Computed values

ScMn3Pd12 (P4/mmm) was studied in PBEsol+DMFT, where its calculated band gap equals 0.00 eV.
Within DFT (r2SCAN), In3Al4As4Bi3 (R3m) (under 2 GPa pressure) is found to have a change in volume of -3.448 %.
Within DD-r2SCANH, Pb3Be3S2Se4 (Cm) (+1.5% [010] uniaxial strain) is found to have a calculated band gap of 1.83 eV.
Within hybrid DFT (HSE06), Pb2SnS3 (Pmmn) is found to have an energy relative to the Immm structure of -8.26 meV/atom.
Within hybrid DFT (HSE06), AuRh7 (Fm-3m) is found to have a bulk modulus of 266 GPa.
Within HISS, Pb3Nb2TiO9 (P-3m1) is found to have a density of states within about 0.4 eV of the Fermi level of 0.262 states/eV per atom.
Within BLYP+D3(BJ), γ-Ge3N4 (Fd-3m) is found to have a volume of 10.5 Å³/atom.
Within DFT (r2SCAN), a two-dimensional (2D) nanosheet of FeCl3 (remark: not the ground state) is found to have a largest spin moment on one atom of 3.993 μB.
Within PET-OMat-S (machine-learned potential), LaNi7O12 (Im-3) is found to have a volume of 9.9 Å³/atom.
AlO (Imm2) (-1% equibiaxial strain in (010)) was studied in LAK, where its mean electron effective mass equals 0.70 m_e.
Within AM05, Mg2YAsO6 (R3) (23% unlike-species pairs, R3 ordering) (remark: doubtful: it includes the strain energy of another functional's geometry) is found to have a formation energy of -2.45 eV/atom.
Within PBEsol+DMFT, Ni3Pt4Cu (P4/mmm) (under 2.5 GPa pressure) is found to have a largest lasting moment of a d shell in the paramagnet of 0.330 μB, a largest instantaneous moment of a d shell of 1.060 μB and a mass enhancement of the quasiparticles of 1.519.
Cr4CoGaS8 (F-43m) was studied in DFT (r2SCAN), where its largest spin moment on one atom equals 2.952 μB.
CuAuBi2Te6 (Cm) (+2.4% [001] uniaxial strain) was studied in CHGNet 0.3.0 (machine-learned potential) (remark: doubtful: it relaxed to a cell whose proportions differ from the given one's by over 8%), where its volume equals 32.8 Å³/atom.
Within MACE-MPA-0 (machine-learned potential), Zr3Ge4 (Cmcm) is found to have a volume of 18.8 Å³/atom.
Within DFT (r2SCAN), LuAlH6 (R-3m) (under 4 GPa pressure) is found to have a mean electron effective mass of 0.29 m_e.